First-principles data

Within HSE06 (relaxed in HSE06), interstitial O in amorphous In-Ga-Zn oxide (In:Ga:Zn = 3:1:1) (at a site where it rests at charge 0 as a peroxide ion, with O bonded to In at 2.23 Å, In at 2.26 Å, and O bonded to In at 2.08 Å, Ga at 2.14 Å) (remark: a learned potential made the glass; not checked against measurements, and a related check on crystals missed; the RPA puts such levels lower in energy; one site in one model; includes a lasting rearrangement of the glass) is found to have a transition level (2−/0) below E$_c$ of 0.50 eV. interstitial O in amorphous Ga-Zn oxide (Ga:Zn = 2:1) (at a site where it rests at charge 0 as a peroxide ion, with O bonded to Ga at 1.96 Å, Zn at 2.02 Å, and O bonded to Zn at 1.98 Å, Ga at 1.98 Å) was studied in HSE (remark: a learned potential made the glass; not checked against measurements, and a related check on crystals missed; a single hole may be bound too weakly; one site in one model; includes a lasting rearrangement of the glass), where its acceptor level (1−/0) below E$_c$ equals 1.17 eV, its double acceptor level (2−/1−) below E$_c$ equals 2.17 eV, its acceptor level (1−/0) above E$_v$ equals 1.97 eV and its double acceptor level (2−/1−) above E$_v$ equals 0.97 eV. Within r²SCAN, a molecule of O$_2$ occupying an interstice in an amorphous oxide of In and Ga in the atomic ratio 1:5 (at a site beside a void where it rests at charge 0 as a triplet O2 molecule, with O bonded to no metal, and O bonded to no metal) (remark: a learned potential made the glass; not checked against measurements, and a related check on crystals missed; one site in one model) is found to have a transition level (2−/0) below E$_c$ of 0.80 eV, an acceptor level (1−/0) below E$_c$ of 1.10 eV and a double acceptor level (2−/1−) below E$_c$ of 0.51 eV. H_i defect in amorphous In-Ga-Mg oxide, cation ratio In:Ga:Mg = 1:1:1 (mean over sites) was studied in HSE06 (relaxed in HSE06) (remark: a learned potential made the glass; not checked against measurements; the RPA puts such levels lower in energy; some of its traps are shallow in r2SCAN, and may ionise in a larger cell), where its transition level (1−/1+) below E$_c$ equals -0.22 eV and its depth of the ε(+1/-1) transition level below the CBM, after any downhill hop at each charge equals -0.27 eV. Within HSE, an O vacancy in amorphous In-Ga-Sn-Zn oxide (In:Ga:Sn:Zn = 2:1:1:2) (mean over 3 sites with 2 In + 1 Ga + 1 Zn around the O site) (remark: a learned potential made the glass; not checked against measurements; the RPA puts such levels lower in energy; some of its traps are shallow in r2SCAN, and may ionise in a larger cell) is found to have a transition level (0/2+) below E$_c$ of -0.40 eV, a depth of the ε(+2/0) transition level below the CBM, after any downhill hop at each charge of -0.72 eV and an ε(+2/0) referenced downward from E$_{CBM}$, both charge states constrained to one site of -0.37 eV. Within r²SCAN, interstitial O in amorphous Ga-Zn oxide (Ga:Zn = 1:2) (at a site where it rests at charge 0 as a peroxide ion, with O bonded to Ga at 1.94 Å, Ga at 1.94 Å, and O bonded to Zn at 2.05 Å, Zn at 2.06 Å) (remark: a learned potential made the glass; not checked against measurements, and a related check on crystals missed; the RPA puts such levels lower in energy; one site in one model; a lower form exists; includes a lasting rearrangement of the glass) is found to have a transition level (2−/0) below E$_c$ of 1.33 eV. Within r²SCAN, interstitial H in amorphous In-Sn oxide (In:Sn = 1:1) (mean over sites) (remark: a learned potential made the glass; not checked against measurements; the RPA puts such levels lower in energy; some of its traps are shallow in r2SCAN, and may ionise in a larger cell) is found to have a transition level (1−/1+) below E$_c$ of -1.10 eV and a depth of the ε(+1/-1) transition level below the CBM, after any downhill hop at each charge of -1.12 eV. Within DD-RSH-CAM, potassium replacing molybdenum ($\mathrm{K_{Mo}}$) in 2H-molybdenum disulfide (remark: not converged with the cell's size; a lower state may be missing) is found to have a double acceptor level (2−/1−) below E$_c$ of 0.74 eV. Gadolinium replacing titanium ($\mathrm{Gd_{Ti}}$) in rutile (titanium dioxide) was studied in DD-RSH-CAM (remark: this method missed its lab check; 4f levels left out), where its transition level (1−/1+) below E$_c$ equals 3.05 eV. Within HSE06 (relaxed in HSE06), interstitial O in amorphous InGaZnO4 (cooled at 270 K/ps) (at a site where it rests at charge 0 as a peroxide ion, with O bonded to In at 2.15 Å, In at 2.21 Å, Zn at 2.36 Å, and O bonded to Zn at 1.99 Å, Zn at 2.12 Å) (remark: a learned potential made the glass; not checked against measurements, and a related check on crystals missed; the RPA puts such levels lower in energy; one site in one model) is found to have a transition level (2−/0) below E$_c$ of 0.92 eV. Within HISS, interstitial H in amorphous In-Sn oxide (In:Sn = 5:1) (mean over sites) (remark: a learned potential made the glass; not checked against measurements) is found to have an energy below the CB edge at which the +1 and -1 charge states have equal formation energies (only the hydride counted for -1) of -1.09 eV. Titanium replacing zirconium ($\mathrm{Ti_{Zr}}$) in ordered Hf$_{0.5}$Zr$_{0.5}$O$_2$ in Cmmm was studied in DD-RSH-CAM (remark: less sure for a partly filled d or f shell; the carriers may be the host's own; a charge may not be stable; this method missed its lab check), where its double acceptor level (2−/1−) below E$_c$ equals 0.68 eV. a single F-for-O substitution in an amorphous oxide with cation composition In:Ga:Zn = 1:4:1 (at an O site originally bonded to Ga at 1.81 Å, Ga at 1.93 Å, Ga at 1.94 Å) was studied in HISS (remark: a learned potential made the glass; not checked against measurements; one site in one model; one of its charges may have a lower form; the ion has left its site, so it's more like an interstitial near a neutral vacancy), where its transition level (1−/1+) below E$_c$ equals -0.17 eV. Within HSE06 (relaxed in HSE06), an O vacancy holding one H in amorphous In-Al oxide (In:Al = 2:1) (mean over sites) (remark: a learned potential made the glass; not checked against measurements; the RPA puts such levels lower in energy; some of its traps are shallow in r2SCAN, and may ionise in a larger cell; at some sites another trap is over 1 eV lower) is found to have a transition level (1−/1+) below E$_c$ of -0.62 eV and a depth of the ε(+1/-1) transition level below the CBM, after any downhill hop at each charge of -0.73 eV. Within DD-RSH-CAM, In on Sb's site in orthorhombic Sb2Se3 in Pnma (on the 4c site with 5 Se neighbours at a mean 2.84 Å) (remark: a charge may not be stable; a lower state may be missing) is found to have a transition level (2−/0) below E$_c$ of 0.18 eV. N on O's site in amorphous In-Ga-Zn oxide (In:Ga:Zn = 5:1:3) (at an O site originally bonded to Zn at 1.91 Å, Zn at 1.99 Å, In at 2.25 Å) was studied in DD-PBE0 (remark: a learned potential made the glass; not checked against measurements, and a related check on crystals missed; one site in one model), where its transition level (1−/1+) below E$_c$ equals 0.61 eV.